Simulation summary

1. monoclinic AsGa6PSb4 (space group C2, no. 5): GGA-PBEsol formation energy per atom -0.18 eV per atom
2. trigonal hafnium zirconium tantalum nitride Hf3Zr4TaN8 (space group P3m1, no. 156): TPSS (remark: doubtful: it includes the strain energy of another functional's geometry) formation energy per atom -1.72 eV per atom